Computed values

With r²SCAN+rVV10, we obtain for Rb3LaSc2Te6 [C2/m] an electric field gradient Vzz at La of 2.79 ×10²¹ V/m², a La-site field-gradient asymmetry parameter of 0.18, a magnitude of e²qQ/h at the La site of 13.9 MHz, a highest nuclear quadrupole resonance frequency of lanthanum of 2.97 MHz, an electric field gradient Vzz at Sc of 0.101 ×10²¹ V/m² and a Sc-site field-gradient asymmetry parameter of 0.17. With r²SCAN+U+rVV10, we obtain for PuTiBr6 [C2/m] an E above hull of 65 meV per atom, a ρ of 5.11 g/cc and a heat of formation with spin-orbit effects included of -1.601 eV atom⁻¹. With DFT-r2SCAN, we obtain for CrPd4Au [C2/m, #12] a G-modulus of 47.0 GPa, a Young modulus of 129 GPa, a Poisson's ratio ν of 0.37, a ρ of 12.2 g/cc, a B of 167 GPa and a universal elastic anisotropy index of 2.3. With r²SCAN+rVV10, we obtain for KCu2RuBr8 [P-1] an E above hull of 44 meV per atom, a cohesive energy of 2.95 eV atom⁻¹ and a ρ of 4.46 g/cc.